Simulation summary

Task: estimate the r²SCAN result for an In atom (bonded to 6 O; 2.71 Å from the defect) at interstitial H (charge +1; as a hydroxyl; nearest metals Ga at 2.5 Å, Ga at 2.6 Å, In at 2.7 Å, Ga at 3.2 Å and Ga at 3.4 Å) in amorphous In-Ga oxide (In:Ga = 1:5) (remark: such values missed their lab check, which had only other elements; a learned potential made the glass; includes a lasting rearrangement of the glass).
Answer: ¹¹⁵In C_Q 135 MHz and electric-field-gradient (EFG) asymmetry η 0.47

Q: What does PBEsol on r²SCAN+rVV10 geometries give for a slab model of the orthorhombic Pca21 Hf0.5Zr0.5O2 (100) surface (free-standing, 6 cation layers) (P along c, Hf and Zr in alternate planes, 1×2 periodicity, bare slab, doping 2 In_Hf and 1 V_O per 51 Å², dopant sites in the first cation layer at the face with the lower vacuum level before doping) (remark: not checked against measurements; the doped film is only metastable)?
A: The In solution energy with bixbyite In2O3 as the In source and monoclinic HfO2 as the sink is 0.110 eV per In and the doping-induced shift in the vacuum-level offset (high-E_vac side minus low-E_vac side, as assigned before doping) is 0.14 eV.

Task: estimate the HSE06 ΔSCF result for an O atom (bonded to 2 Al at 1.74 to 1.78 Å with an angle of 121°; 2.4 Å from the defect's centre; 0.4 Å into the amorphous In3GaZn2O8 from the interface) at C on O's site with added H (charge +5; 0.7 Å into the amorphous In3GaZn2O8 from the interface) in a stack of a-Al2O3/a-In3GaZn2O8 stack (remark: atoms' shifts narrowly missed their lab check; one small model of the interface; includes a wider rearrangement of the stack; an unsure alignment; atoms move off their sites).
Answer: core-level shift (CLS) of O 1s from its mean binding energy inside the pristine (defect-free) amorphous In3GaZn2O8 0.03 eV

Task: estimate the PW6B95-D3(BJ)//ωB97X-D3(BJ) result for the entrance-channel complex for gas-phase formation of W(SiHCl2)Cl4 from WCl5 and SiHCl by insertion (doublet state) (remark: not checked against measurements; strong spin-orbit coupling is left out).
Answer: relative enthalpy at 298 K (vs. separated reactants) -120.4 kJ mol⁻¹

Task: estimate the r²SCAN+rVV10 result for layered hexagonal (held flat) BeO with Mg on 25% of the cation sites (stress-free, one quasi-random Be36Mg12O48 cell).
Answer: average volume per cation 16.80 Å^3 and c-to-a ratio 1.644

Task: estimate the r²SCAN result for a Si dopant on an O site (SiO) in rhombohedral BaO3Ti (space group R3m).
Answer: Bader charge of the Si atom in charge state +6 3.18 e, Bader charge of the Si atom in charge state +4 2.21 e, Bader charge of the Si atom in charge state +2 1.11 e and Bader charge of the Si atom in charge state 0 0.12 e

Task: estimate the RPBE ΔSCF on r²SCAN+rVV10 geometries result for an N atom (in C6H14NSi; bonded to 2 C and Si) of reacted SiH3(NiPr2) (split into C6H14NSi (on Pt) and 3 × H (on Pt)) on bare Pt(111) (coverage 0.94 per nm²) (remark: its lab check passed, but had no case like this; other products may be lower).
Answer: N 1s core-level binding energy relative to E_F (calibrated against one experimental peak) 397.86 eV

Task: estimate the PBEsol on rescaled r²SCAN geometries result for an extra C atom in amorphous TiN (mean over cells, without zero-point energy) (remark: not checked against measurements; a site's energy may be too low, if the glass itself settled; a most stable site has a host atom moved to another place, and a lower one may have been missed; a learned potential made the glass).
Answer: heat of solution per atom at the most favorable site, relative to diamond -0.35 eV

Q: What does ωB97M-V/C-PCM//B3LYP-D4 give for the aqueous cleavage of the Ga-Sb bond of GaCl2(H2O)-SbH2 (a cluster model of GaSb) by OH⁻ (3 further explicit waters, etchant at 1 mol/L, hydrolysis) (remark: this method missed its lab check; includes the metal's uptake of water; the metal may hold too few waters)?
A: The Gibbs energy change ΔG for forming the prereaction complex from the separated reactants at 25 °C is -78.5 kJ mol⁻¹, the relative Gibbs free energy of TS1 (Ga-O bond making, Ga-Sb bond breaking, 25 °C, separated reactants = 0) is 9.7 kJ mol⁻¹, the Int free energy relative to the separate reactants at 25 °C (bond broken, no new non-water group on the metal) is -2.4 kJ mol⁻¹, the ΔG of TS2 vs. separated reactants (H transfer, 25 °C) is 3.4 kJ mol⁻¹ and the ΔG_PC relative to isolated reactants (T = 25 °C) is -62.2 kJ mol⁻¹.

Q: What does HSE06-D3(BJ)//r²SCAN+rVV10 give for the etch step (*Ge)GeCl3 + *Ge-Cl → *Ge-*Ge + GeCl4(g), where the two that stay were already bonded before the step (GeCl4 leaving, with a neighbour's Cl; once the site has reacted with 2 HCl) on Ge(111) with a full layer of Cl, one on each top Ge atom (A = 1.25 nm² per surface cell) (remark: r2SCAN+rVV10 missed its lab check on barriers; includes the strain of a crowded layer; its electronic state is in doubt)?
A: The E_a is 0.47 eV and the overall barrier including desorption (largest rise from any state to a later one) is 0.68 eV.

Q: What does LAK on r²SCAN geometries give for an O atom (bonded to 2 In, 1 Ga and 1 Zn at 1.88 to 2.26 Å) in a-InGaZnO (In:Ga:Zn = 2:3:1) (quenched, defect-free, sample ID 6) (remark: such values missed their lab check; a learned potential made the glass)?
A: The ¹⁷O quadrupolar coupling constant C_Q is -1.58 MHz.

Q: What does HSE06 give for Ga on As's site near the interface of Al2O3 on cation-terminated In0.5Ga0.5As(001) (0.7 Å into the In0.5Ga0.5As from interface 2, the lower cation-terminated (001) face of In0.5Ga0.5As against Al2O3, at a site bonded to 2 Ga + 2 In, Fermi level at the VBM of In0.5Ga0.5As, against α-Ga and grey As) (remark: one site in one model; includes a wider rearrangement of the stack; the defect moves or rebonds away from this site; not converged with the cell's size; a hybrid's energy for a metal is a doubtful reference; not checked against measurements)?
A: The formation energy, charge state +2 is 0.30 eV and the formation energy, charge state +1 is 0.94 eV.

Q: What does r²SCAN give for the N–Si complex (NAs–SiAs) in AsGa (charge -1, Cs symmetry, local vibrational mode: the 6th highest of 6, mainly a stretch of Ga-Si)?
A: The harmonic frequency is 370 cm⁻¹ and the harmonic LVM frequency ω with ³⁰Si instead of ²⁸Si as the defect Si atom is 360 cm⁻¹.

Q: What does HSE06 on r²SCAN geometries give for a recoiling W atom in WS2 (2H polytype, bonded to 6 S, 150-atom cell at 0 K, at r2SCAN+rVV10's lattice, kicked along [-0.32 1 -0.68 -0.47], 16° from pointing at a bonded neighbour, on a line that passes 0.7 Å from the S atom 2.3 Å ahead, one trajectory after a recoil of 18.8 eV) (remark: not checked against measurements)?
A: The excess potential energy ΔE_pot over the pristine lattice at the trajectory's highest-energy snapshot is 16.43 eV.

Q: What does ωB97X-D3(BJ) give for gaseous LaCl2(NEt2)⁺ (doublet, cation of: dichloro(diethylamido)lanthanum)?
A: The central atom–ligand distance d(La–Cl) is 2.544 Å, the d(La–N) is 2.524 Å, the bond angle ∠(Cl–La–Cl) is 119 degrees and the Cl–La–N angle is 106 degrees.

Task: estimate the HSE06 ΔSCF on r²SCAN+rVV10 geometries result for a Cl atom (in BCl; bonded to B) of the adsorbed product of the step O-H* + O-BCl2* → (O)2BCl* + HCl (earlier: BCl3 binds at O-H and loses Cl as HCl) on amorphous InGaZnO4 with 6.9 OH groups/nm² (adsorbed at a surface density of 0.86 × 10¹⁴ per cm²) (remark: its lab check passed, but had no case like this; one small patch, and a learned potential made the glass; the surface is metastable, as it has a lower form; the product may have lower forms).
Answer: E_B(Cl 2p3/2) (adsorbate-free surface E_vac = 0, calibrated to one experimental line) 204.08 eV